## Lu2RuO6 (#7)
r²SCAN results
formation energy per atom: -2.5 eV atom⁻¹

## KFe4N4 (#87)
r²SCAN results
ρ_calc: 4.91 g/cm^3
E_hull (compound itself excluded from the hull): 10 meV per atom
cohesive energy: 4.46 eV atom⁻¹

## Nd2EuVSe6 (#18)
r²SCAN results
remark: 4f moments left out; the magnetic order is undecided
max. atomic moment: 6.63 μ_B
saturation magnetisation μ_0M_s: 0.37 T
magnitude of the spin polarization at the Fermi level: 99 %
E(lowest non-FM order) − E(FM): 2 meV per magnetic atom

## CuMgFeO3 (#14)
r2SCAN+U results
volume per atom: 11 Å3/atom

## Mo3N4 (P321)
r²SCAN results
volume per atom: 11 Å3/atom

## B2 HfNi
r²SCAN results
ρ_calc: 12.48 g/cm^3
cohesive energy: 5.89 eV atom⁻¹
Fermi-level density of states: 0.786 per eV per atom

## Cd4Ta2O9 (#165)
r²SCAN results
total magnetic moment per atom: 0.0 μB per atom

## NiTiSiO5 (P1)
r2SCAN+U results
total magnetic moment per atom: 0.0 μB per atom